Simulation summary

Formula, Symmetry, Functional, Magnetic moment [μB/atom]
GeV4S8, F-43m, DFT (r2SCAN), 0.0